Simulation summary

Calculations on the (001) surface plane of NaCl-type YAs (11.5 Å thin film) with SevenNet-l3i5 (machine-learned potential) yield a surface energy of 0.63 J/m2.